We ran ωB97M(2)//PBE0-D3(BJ) on the gas-phase reaction Fe(triaz)3 → Fe(triaz)2 + triaz (triaz: 1,3-diisopropyltriazenido) (remark: not checked against measurements; the functionals disagree widely; far from the other functionals; a ground state's spin is unsure) and found that its bond dissociation enthalpy at 298 K is 272.0 kJ/mol.

When the gas-phase reaction HfCl3(NHiPr) → HfCl3 + NHiPr is calculated with PBE0-D3(BJ) (remark: not checked against measurements), the bond dissociation enthalpy at 298 K is 418.4 kJ/mol and the reaction entropy at 298 K and 1 bar is 186 J/(mol K).

When the gas-phase reaction ZrF → Zr + F is calculated with PBE0-D3(BJ) (remark: not checked against measurements; a ground state's spin is unsure; spin-orbit coupling is treated only roughly), the bond dissociation enthalpy at 298 K is 613.1 kJ/mol and the reaction entropy at 298 K and 1 bar is 102 J/(mol K).

We ran ωB97M(2)//PBE0-D3(BJ) on the gas-phase reaction GaF3(SMe2) → GaF3 + Me2S (remark: this method missed its lab check) and found that its bond dissociation enthalpy at 298 K is 127.2 kJ/mol.